DFT results

sternbergite (Fe2AgS3)
functional: r²SCAN and HSE06
high-frequency dielectric constant: 7.83
ε_ion: 2.52
index of refraction: 2.80
Δn: 0.519
sub-bandgap reflectance: 0.224
high-frequency polarizability α∞: 20.5 Å³ per formula unit

Mg(HSeO3)2·4H2O (space group C2/c)
functional: HSE06
high-frequency dielectric constant: 2.38
index of refraction: 1.54
Δn: 0.055
sub-bandgap reflectance: 0.045
high-frequency polarizability α∞: 17.7 Å³ per formula unit

TlCrMo2O8 (space group Pnma)
functional: HSE06
high-frequency dielectric constant: 3.87
index of refraction: 1.97
Δn: 0.064
sub-bandgap reflectance: 0.106
high-frequency polarizability α∞: 21.8 Å³ per formula unit

BiHfSbO6 (space group P-31c)
functional: r²SCAN
high-frequency dielectric constant: 4.74
ε_ion: 29.8
index of refraction: 2.18
Δn: 0.069
sub-bandgap reflectance: 0.137
high-frequency polarizability α∞: 16.5 Å³ per formula unit